{"compound": "hexagonal Y3AgAl3Ge2", "space_group": "P-62m", "method": "DFT-r2SCAN", "⟨q_Bader⟩(Y) [e]": 1.57, "⟨q_Bader⟩(Ag) [e]": -2.02, "⟨q_Bader⟩(Al) [e]": 0.55, "⟨q_Bader⟩(Ge) [e]": -2.16}
{"compound": "monoclinic Ni2InSeS2", "space_group": "Cc", "method": "DFT-r2SCAN", "⟨q_Bader⟩(Ni) [e]": 0.59, "⟨q_Bader⟩(In) [e]": 1.22, "⟨q_Bader⟩(Se) [e]": -0.65, "⟨q_Bader⟩(S) [e]": -0.88}
{"compound": "monoclinic Ba3AuSn3", "space_group": "C2/m", "method": "DFT-r2SCAN", "⟨q_Bader⟩(Ba) [e]": 1.24, "⟨q_Bader⟩(Au) [e]": -1.02, "⟨q_Bader⟩(Sn) [e]": -0.90}
{"compound": "monoclinic Na5InI6", "space_group": "C2/m", "method": "r²SCAN+rVV10", "⟨q_Bader⟩(Na) [e]": 0.87, "⟨q_Bader⟩(In) [e]": 0.62, "⟨q_Bader⟩(I) [e]": -0.83}